DFT results

Compound  Space group  System  Functional  Result
BaEuZn4Si3Ge  Cm  superlattice with 2/2 periodicity  GGA-PBEsol  average distance from Eu to its 16 nearest neighbors 3.279 angstrom; average distance from Ba to its 16 nearest neighbors 3.341 angstrom
HfTiNb4  Amm2  1 + 1 superlattice  GGA-PBEsol  N(E) within ~0.4 eV of EF 1.445 states/eV per atom
yttrium cobalt iron silicide YCoFeSi2  I-4m2  -  WC  N(E) within ~0.4 eV of EF 0.569 states/eV per atom
Th2CuAgAs2O2  P-4m2  -  r²SCAN  ΔEf -2.08 eV atom⁻¹